Simulation summary

monoclinic Zn8S3Te5 [Pm], neutral zinc vacancy (site 5 of 8), 32-atom host supercell, chemical potentials taken from the elemental phases
functional: PET-OMat-S (machine-learned potential)
E_form: 1.9 eV

ε-FeSi [P213], Zn substituting for Si, 1 in 16
functional: optPBE-vdW
remark: doubtful: the moment doesn't fit the electron count, so bands are partly filled on this k-mesh
cell spin magnetic moment: 2.116 μ_B
largest atomic spin magnetic moment: 0.721 μ_B